Calculated properties

[r2SCAN+rVV10] YCr(BO3)2 in R-3 (remark: the magnetic order is undecided): magnetic moment = 0.0 μB per atom
[r2SCAN] L21 Cu2TiAl, (110) facet: adsorption energy of Cl by r2SCAN = -2.198 eV
[r2SCAN] scheelite-type YVO4 in I41/a, (001) facet: surface energy = 0.8 J/m²
[r2SCAN] GdRu4Sn4Sb2 in I-42m (remark: the magnetic order is undecided): magnetic moment = 0.0 μB per atom